DFT results

| crystal | symmetry | case | measured | theory | remark | net moment [μB per atom] |
|---|---|---|---|---|---|---|
| hexagonal GaNiO₃ | P6₃/mmc, #194 | +0.5% biaxial strain in the (11-20) plane | - | HSEsol | - | 0.20 |
| trigonal Br₆InMnV | P312, #149 | - | - | PBEsol+SOC | - | 0.78 |
| tetragonal NiPd₂ | I4/mmm, #139 | - | - | r²SCAN | - | 0.55 |
| orthorhombic Au₄Eu₂GaIn₂Zn | C222, #21 | - | - | SOGGA | - | 1.38 |
| rhombohedral CsNdS₂ | R3̄m, #166 | - | - | HSE | - | 0.75 |
| tetragonal CuNi₂Pt₃ | P4/mmm, #123 | - | - | vdW-DF-C09 | - | 0.29 |
| rhombohedral Ca₃O₈V₂Zn | R3̄m, #166 | - | - | GGA-PBEsol | - | 0.14 |
| CuZnHgBO4 | I-4 | - | - | MS1 | - | 0.02 |
| trigonal C₅CrSi₃Ti | P3m1, #156 | - | - | GGA-PBEsol | - | 0.20 |
| rhombohedral ordered MnS₀.₄Te₀.₆ | R3m, #160 | on the lattice of Zn5S2Te3 | - | r²SCAN | - | 2.47 |
| tetragonal I₄MnRb₂ | I4/mmm, #139 | - | - | LDA | - | 0.00 |
| tetragonal BiEr₂N₂ | I4/mmm, #139 | - | - | LDA+U | - | 1.18 |
| tetragonal FePd₂Pt | P4/mmm, #123 | - | - | vdW-DF-cx | - | 1.07 |
| monoclinic ordered Cd₁.₅Zn₀.₅CuO₃ | C2, #5 | - | - | BLYP | doubtful: the run may have ended in a false, metastable or unconverged electronic or spin state | 0.00 |
| Cu2Sb-type AlGeMn | P4/nmm, #129 | at 20 GPa | AlGeMn (Cu2Sb type, P4/nmm) at ambient pressure: saturation moment per atom = 0.567 μB (spontaneous moment) | GGA-PBEsol | - | 0.57 |
| cubic Rh₂Zn | Fd3̄m, #227 | on the lattice of MgRh2 | - | OFR2 | doubtful | 0.00 |
| monoclinic Mn₃S₂Te₂Zn | Pm, #6 | +3.6% shear strain between [001] and [010] | - | HSE | - | 0.00 |
| GdTeSe2O | P4/nmm | +2.4% shear strain between [100] and [001] | - | HSE | - | 1.40 |
| kagome FeGe | - | - | FeGe (B20, P213): saturation moment per atom = 0.5 μB (bulk, field-saturated helimagnet) | r²SCAN+SOC | - | 1.13 |
| tetragonal BaNi₂O₇Pb₂ | I4/mmm, #139 | on the lattice of BaNi2Sn2O7 | - | MS0 | - | 0.33 |
| monoclinic FeMnNi₁₀ | C2/m, #12 | - | - | HSEsol | - | 1.24 |
| FePt2Ni | P4/mmm | - | - | rev-vdW-DF2 | - | 1.16 |
| orthorhombic Ag₄NiRh | Pmmm, #47 | on the lattice of RhPdAg4 | - | BLYP | - | 0.09 |
| MnRh2Al | Fm-3m | - | - | GGA-PBEsol | - | 1.01 |